With r²SCAN, we obtain for Zn3Ru2Y2 (C2/m, No. 12) a mean Y Bader volume of 16.0 Å3, a mean Ru Bader volume of 23.4 Å3 and a mean Zn Bader volume of 17.5 Å3.
Calculations on CoCa2 (C2/m, No. 12) with r²SCAN+rVV10 yield a mean Ca Bader volume of 24.1 Å3 and a mean Co Bader volume of 40.5 Å3.
Calculations on Ag4TiS5 (I4) with r²SCAN yield a mean Ag Bader volume of 18.5 Å3, a mean Ti Bader volume of 9.6 Å3 and a mean S Bader volume of 23.0 Å3.
With r²SCAN+U+rVV10, we obtain for VHg3S2F6 (C2/m, No. 12) a mean Hg Bader volume of 22.3 Å3, a mean V Bader volume of 6.5 Å3, a mean S Bader volume of 23.9 Å3 and a mean F Bader volume of 13.9 Å3.